Computed values

HgBeSiO4 (I-4), (112) surface; r2SCAN; specific surface energy 0.95 J m⁻²
Sr24MnNbW6N32(001) surface (P1), no spin; r2SCAN (remark: may be polar); specific surface energy 0.97 J m⁻²
ScGe2(021) surface (Cmcm); LDA; specific surface energy 1.42 J m⁻²
Cr3BO6(101) surface (Pnma); r2SCAN; specific surface energy 1.74 J m⁻²
NaAlZr2N4(110) surface (Cmcm); r2SCAN+rVV10; specific surface energy 1.66 J m⁻²
V5B6(151) surface (Cmmm); r2SCAN; specific surface energy 3.48 J m⁻²
pyrochlore Mn2Sb2O7(100) surface; r2SCAN+U (remark: perhaps lowered by a distortion); specific surface energy 1.56 J m⁻²
Lu3CuSiSe7(0001) surface (P63); r2SCAN (remark: may be polar); specific surface energy 0.69 J m⁻²
TaNb3N4(20-23) surface (P-6m2); r2SCAN; specific surface energy 3.02 J m⁻²
TiNi2Cu(110) surface (I4/mmm), no spin; r2SCAN; specific surface energy 2.54 J m⁻²
La3Y2Ge3(11-22) surface (P63/mcm); r2SCAN; specific surface energy 0.93 J m⁻²
RbV4O10(001) surface (Immm); r2SCAN; specific surface energy 0.11 J m⁻²
Ba3AuI5(10-10) surface (P-6m2); r2SCAN+rVV10; specific surface energy 0.29 J m⁻²
HfNb4C3NH(30-1) surface (Cm); PBEsol; specific surface energy 1.95 J m⁻²
YAu3 (Pmmn), (001) surface; r2SCAN; specific surface energy 0.97 J m⁻²
Al2SiSe(102) surface (I-42d); r2SCAN; specific surface energy 0.83 J m⁻²
TaNb(131) surface (Cmmm); r2SCAN; specific surface energy 2.68 J m⁻²
double perovskite Sr2InSbO6(010) surface; r2SCAN; specific surface energy 1.40 J m⁻²
Na3Sr2SbO6(113) surface (Fddd); r2SCAN; specific surface energy 0.81 J m⁻²
Li2AgSb(111) surface (F-43m); r2SCAN+rVV10; specific surface energy 0.64 J m⁻²
Hf5NiSb3(10-10) surface (P63/mcm), no spin; r2SCAN; specific surface energy 1.13 J m⁻²
Mn4Fe3Ga2(001) surface (P-1); r2SCAN; specific surface energy 1.83 J m⁻²
In3Zr6N4(0001) surface (P63/mmc); r2SCAN; specific surface energy 0.48 J m⁻²
TiV4MnRu2(112) surface (P4/mmm); r2SCAN; specific surface energy 2.90 J m⁻²